Simulation summary

Co7Mo3Ti3 (space group R3m), (11-20) in-plane biaxial strain of +1.5%
functional: r2SCAN+rVV10
volume: 13 Å³/atom

ordered Hf0.5Zr0.5O2 (space group Pc), (001) in-plane biaxial strain of -4.5%
functional: PBEsol
mean electron effective mass: 1.02 m_e

TaWCN (space group P3m1)
functional: PET-OMAD-S (machine-learned potential)
shear modulus (Hill average): 206.5 GPa
Young's modulus (Hill average): 515.4 GPa
elastic constant C11: 553.7 GPa
elastic constant C12: 201.8 GPa
elastic constant C13: 211.7 GPa
elastic constant C33: 735.1 GPa

AuLaO2 (space group R-3m), under an applied pressure of 10 GPa
functional: r²SCAN
remark: without LO-TO splitting
highest zone-center phonon frequency: 697 cm-1

IrAsI, two-dimensional (2D) nanosheet, biaxial strain ε_∥ = +3%
functional: PBEsol
calculated band gap: 0.0 eV

HAsTe3 (space group R-3), under an applied pressure of 1 GPa
functional: vdW-DF
density of states within about 0.2 eV of the Fermi level: 0.573 states/eV per atom

Ge4SSe2Te (space group Pm), +1.5% biaxial strain in the (001) plane
functional: HSE06
calculated smallest direct gap: 1.260 eV

VCaCl5 (space group C2/c)
functional: PBEsol
remark: doubtful
density of states within about 0.4 eV of the Fermi level: 0.435 states/eV per atom
spin polarisation near the Fermi level: 100 %